Calculated properties

spinel Sn3N4 in Fd-3m | r2SCANh | theoretical direct gap E_g^dir 1.69 eV | density 7.51 g/cm^3; vs expt.: band gap = 1.55 eV (γ, spinel), density = 7.42 g/cm³ (γ, spinel)
ordered AlAs0.5P0.5 in P-4m2 | ensemble Monte Carlo (on r2SCAN's valleys corrected by HSE06) | (v_peak − v_d(2E_peak))/v_peak for electrons 13 % | electron v_d,max 1.69 10⁷ cm/s | E-field to attain 90% of max. electron velocity 39 kV/cm | MC-simulated electron mobility μ_n along the applied field 1100 cm²/(V s) | mean electron energy ⟨E⟩ (F = 100 kV/cm) 0.334 eV | transient electron drift velocity averaged over the initial 50 nm at 100 kV/cm 2.13 10⁷ cm/s
orthorhombic yttrium manganite | r2SCAN | shear modulus of elasticity 80 GPa | E 208 GPa
Y2IrGa3 in Cm | r2SCAN | total magnetic moment per atom 0.00 μB per atom
ordered CdTe0.25Se0.75 in Pmm2 | r2SCAN+rVV10 | volume per atom 29.8 A^3/atom
ordered Hg0.5Cd0.5Se0.5S0.5 in I212121, (001) slab | r2SCAN | IP 5.85 eV
RbBiO2 in C2/c | r2SCAN+rVV10 | lattice contribution to the thermal conductivity at 300 K, maximized over direction (Boltzmann equation, r2SCAN functional) 3.81 W/m·K
ZrSnO3 in R-3 | HSE06+D3 | volume per atom 16.6 A^3/atom
ThRhCd2 in Cmcm | r2SCAN | total magnetic moment per atom 0.00 μB per atom
Ba3IrO7 in P4/mbm, (110) slab | r2SCAN (remark: perhaps lowered by a distortion) | surface formation energy 0.56 J m-2
LaMnSbO6 in P312 | r2SCAN+U | heat of formation -2.44 eV per atom
Hf2TaGe2 in P4/mbm | r2SCAN | volume per atom 17.9 A^3/atom
MnFe8 in R-3, (3-1-21) surface | r2SCAN | work function Φ 3.95 eV
stoiberite (Cu5V2O10) | r2SCAN+U | heat of formation -1.45 eV per atom
BiRhTe in P213 | phonons at Γ and the response to a field (r2SCAN) | static dielectric constant ε_s (AMSET input) 41.4 | effective polar phonon energy 20 meV
Sn4SiSe6 in Cc | r2SCAN+rVV10 | total magnetic moment per atom 0.00 μB per atom